Calculated properties

compound & space group & system & functional & remark & result & expt. \\
\hline
PbCdTe2 & R-3m & +2.4% uniaxial strain along [0001], other dimensions held & GGA-PBE & - & DOS near E$_F$ (about ±0.2 eV) 0.081 states/eV per atom & - \\
Ge$_3$S$_2$Te$_3$Se & - & ultrathin sheet & PW91 & - & DOS near E$_F$ (about ±0.2 eV) 0.468 states/eV per atom & - \\
Ag$_3$Cu$_3$SnSb & Pmm2, No. 25 & - & revTPSS & - & DOS near E$_F$ (about ±0.2 eV) 0.215 states/eV per atom & - \\
SrCoAsO$_2$ & P4/mmm, No. 123 & - & GGA-PBEsol & doubtful & DOS near E$_F$ (about ±0.2 eV) 1.048 states/eV per atom; spin polarization near E$_F$ -49.32 %; largest local magnetic moment (spin contribution) 1.536 μ_B & - \\
W$_4$MoN$_5$ & P$\bar{6}$m2, No. 187 & +1.6% biaxial strain parallel to (0001) & LDA & - & DOS near E$_F$ (about ±0.2 eV) 0.546 states/eV per atom & - \\
IrNiSi & Amm2, No. 38 & - & RPBE & - & DOS near E$_F$ (about ±0.2 eV) 0.809 states/eV per atom & - \\
NaInO2 & P4mm & on the lattice of CuInO2 & SCAN & doubtful & DOS near E$_F$ (about ±0.2 eV) 0.055 states/eV per atom & - \\
CoPtNi$_3$Al$_3$ & Pm, No. 6 & - & GGA-PBEsol & - & DOS near E$_F$ (about ±0.2 eV) 0.590 states/eV per atom & - \\
Mn$_5$FeSn$_2$ & Amm2, No. 38 & uniaxially strained by +2% along [010] & GGA-PBE & - & DOS near E$_F$ (about ±0.2 eV) 0.807 states/eV per atom; spin polarization near E$_F$ 3.66 %; largest local magnetic moment (spin contribution) 1.876 μ_B & - \\
InPbSi & P6$_3$/mmc, No. 194 & 0.5 GPa & GGA-PBEsol & - & DOS near E$_F$ (about ±0.2 eV) 0.427 states/eV per atom & - \\
silver subfluoride (Ag$_2$F) & P$\bar{3}$m1, No. 164 & - & LDA & - & DOS near E$_F$ (about ±0.2 eV) 0.132 states/eV per atom & - \\
MoNbN$_2$ & P$\bar{6}$m2, No. 187 & uniaxially strained by +1.6% along [0001] & r²SCAN & - & DOS near E$_F$ (about ±0.2 eV) 0.513 states/eV per atom; average v$_F$ 3.620 10⁵ m/s & - \\
KHgCl$_3$ & Pm$\bar{3}$m, No. 221 & with the lattice vectors of KCdCl$_3$ & GGA-PBE & - & DOS near E$_F$ (about ±0.2 eV) 0.090 states/eV per atom & - \\
Ni$_8$PI & P$\bar{4}$, No. 81 & - & r²SCAN & doubtful & DOS near E$_F$ (about ±0.2 eV) 0.700 states/eV per atom & - \\
CrCS & Pmn2$_1$, No. 31 & +1.6% biaxial strain in (001), no Poisson relaxation & SCAN & - & DOS near E$_F$ (about ±0.2 eV) 0.678 states/eV per atom; energy relative to the unstrained structure 4.096 meV per atom; mean in-plane normal stress in the tension-positive convention 3.542 GPa & - \\
Ni$_2$GeSi & Pmc2$_1$, No. 26 & -1% biaxial strain parallel to (100) & GGA-PBE & - & DOS near E$_F$ (about ±0.2 eV) 0.288 states/eV per atom; energy relative to the unstrained structure 1.104 meV per atom; mean in-plane normal stress in the tension-positive convention -1.607 GPa & - \\
dinickel germanide (Ni$_2$Ge) & P6$_3$/mmc, No. 194 & uniaxially strained by +1% along [0001] & r²SCAN & - & DOS near E$_F$ (about ±0.2 eV) 0.579 states/eV per atom & - \\
manganous sulfide (MnS) & P6$_3$/mmc, No. 194 & 2 GPa & r²SCAN & - & DOS near E$_F$ (about ±0.2 eV) 0.693 states/eV per atom; average v$_F$ 2.982 10⁵ m/s; spin polarization near E$_F$ -19.05 %; largest local magnetic moment (spin contribution) 2.768 μ_B & MnS (α, Fm-3m) at ambient pressure: ordered moment = 5 μB (for Mn, 4.2 K) \\
vanadium(IV) selenide (VSe$_2$) & - & ultrathin sheet, with the lattice vectors of VS$_2$ & WC & doubtful & DOS near E$_F$ (about ±0.2 eV) 0.760 states/eV per atom & - \\
Hf$_2$ZrSe$_3$Te$_3$ & P3m1, No. 156 & -1% biaxial strain parallel to (0001) & PBE+D3(BJ) & - & DOS near E$_F$ (about ±0.2 eV) 0.264 states/eV per atom; energy relative to the unstrained structure 1.879 meV per atom; mean in-plane normal stress in the tension-positive convention -0.987 GPa & - \\
TiNi2Al & Fm-3m & - & GGA-PBEsol & - & DOS near E$_F$ (about ±0.2 eV) 0.855 states/eV per atom; average v$_F$ 3.068 10⁵ m/s & - \\
Pt$_4$GeSi & C2/m, No. 12 & - & r²SCAN & - & DOS near E$_F$ (about ±0.2 eV) 0.237 states/eV per atom & - \\
TiWS$_2$Te$_2$ & P$\bar{6}$m2, No. 187 & 1 GPa & r²SCAN & - & DOS near E$_F$ (about ±0.2 eV) 0.704 states/eV per atom & - \\
CoRhIr$_2$Cu$_2$ & Pmm2, No. 25 & - & GGA-PBEsol & - & DOS near E$_F$ (about ±0.2 eV) 1.212 states/eV per atom; spin polarization near E$_F$ 0.53 %; largest local magnetic moment (spin contribution) 1.536 μ_B & - \\
Ru$_2$AuGa & P4/mmm, No. 123 & - & LAK & - & DOS near E$_F$ (about ±0.2 eV) 1.261 states/eV per atom; average v$_F$ 3.191 10⁵ m/s & - \\
MnPtPd2Ni4 & P4mm & - & r²SCAN & - & DOS near E$_F$ (about ±0.2 eV) 0.958 states/eV per atom; spin polarization near E$_F$ -66.25 %; largest local magnetic moment (spin contribution) 3.798 μ_B & - \\
Cd$_4$CoSe$_5$ & R3m, No. 160 & 2 GPa & GGA-PBEsol & - & DOS near E$_F$ (about ±0.2 eV) 0.387 states/eV per atom; spin polarization near E$_F$ -44.02 %; largest local magnetic moment (spin contribution) 1.910 μ_B & - \\
Hg2SSe & Amm2 & at 1 GPa & rVV10 & - & DOS near E$_F$ (about ±0.2 eV) 0.394 states/eV per atom; average v$_F$ 5.503 10⁵ m/s & - \\
W$_2$MoTi$_3$Si$_3$ & I4mm, No. 107 & - & GGA-PBEsol & - & DOS near E$_F$ (about ±0.2 eV) 0.812 states/eV per atom & - \\
niccolite (nickel monoarsenide) & - & 2.5 GPa & AM05 & - & DOS near E$_F$ (about ±0.2 eV) 0.542 states/eV per atom; average v$_F$ 5.550 10⁵ m/s & - \\
MoRh & R$\bar{3}$m, No. 166 & +2% biaxial strain parallel to (0001) & r²SCAN & - & DOS near E$_F$ (about ±0.2 eV) 0.881 states/eV per atom; average v$_F$ 6.091 10⁵ m/s & - \\
palladium ditelluride (PdTe$_2$) & P$\bar{3}$m1, No. 164 & -2% biaxial strain parallel to (0001) & GGA-PBEsol & - & DOS near E$_F$ (about ±0.2 eV) 0.484 states/eV per atom; energy relative to the unstrained structure 7.397 meV per atom; mean in-plane normal stress in the tension-positive convention -2.505 GPa & - \\